Calculated properties

Formula; Space group; Functional; Volume, as a learned potential alone relaxes it [Å³ per atom]; Formation energy, as a learned potential alone relaxes it [eV per atom]; Energy above rivals, as a learned potential alone relaxes it [meV per atom]
Ta3CAs; Pnma, No. 62; a learned potential, which relaxed it where DFT didn't; 14.55; -0.619; 86
Cs2CrAs2; Ibam, No. 72; a learned potential, which relaxed it where DFT didn't; 33.68; -0.395; 46
MnAuF6; P2/c, No. 13; a learned potential, which relaxed it where DFT didn't; 13.21; -1.764; 70
GaSeI; P3m1, No. 156; a learned potential, which relaxed it where DFT didn't; 29.49; -0.655; 39
Al2SnTe4; I422; a learned potential, which relaxed it where DFT didn't; 30.14; -0.452; 43
CaOsO2N; Pna2_1, No. 33; a learned potential, which relaxed it where DFT didn't; 11.37; -1.436; 242
Ca2MnOsO6; P21/c; a learned potential, which relaxed it where DFT didn't; 11.31; -2.287; -3
Sc2Pt6Al7; R-3, No. 148; a learned potential, which relaxed it where DFT didn't; 16.76; -1.023; 71
B2H2S3; P-1, No. 2; a learned potential, which relaxed it where DFT didn't; 16.87; -0.282; 146
TiNb2Ru3As3; Imm2; the learned potential PET-MAD, at its own relaxed structure and not DFT's; 17.44; -0.637; 27
TaFeCoGe; F-43m, No. 216; a learned potential, which relaxed it where DFT didn't; 12.89; -0.211; 145
KMgP; P-6m2, No. 187; a learned potential, which relaxed it where DFT didn't; 27.55; -0.611; 175
WMoOsB; P3m1, No. 156; a learned potential, which relaxed it where DFT didn't; 13.01; 0.122; 388
Ti2Pt2GaAs; R3m; a learned potential, which relaxed it where DFT didn't; 17.46; -0.847; 63
Th3Al5; P-62m, No. 189; the learned potential PET-MAD, at its own relaxed structure and not DFT's; 23.98; -0.396; 46
BaVNiAs2; P4/nmm, No. 129; the learned potential PET-OMATPES, at its own relaxed structure and not DFT's; 21.35; -0.819; 9
K3CuCl5; C2/c, No. 15; a learned potential, which relaxed it where DFT didn't; 26.14; -1.718; 46
MnFeAsO5; C2/c, No. 15; a learned potential, which relaxed it where DFT didn't; 12.03; -1.760; 41
Li3AsF6; C2/m, No. 12; the learned potential PET-MAD, at its own relaxed structure and not DFT's; 11.53; -2.774; 42
Cs2SmCuSe3; C2/m, No. 12; the learned potential PET-OMat, at its own relaxed structure and not DFT's; 32.85; -1.243; 66
SrC2O2N2; P1; a learned potential, which relaxed it where DFT didn't; 12.08; -1.296; 106
KMnCuH9; Amm2; the learned potential PET-OMATPES, at its own relaxed structure and not DFT's; 9.39; -0.046; 57
CuHgO2; I4_1/a, No. 88; a learned potential, which relaxed it where DFT didn't; 12.45; -0.573; 35
NaRuAs; P4/nmm, No. 129; the learned potential PET-MAD, at its own relaxed structure and not DFT's; 19.22; -0.488; -58